With DFT-r2SCAN, we obtain for Ca6SnZn5 [Immm] a volume of 25.1 Å³/atom.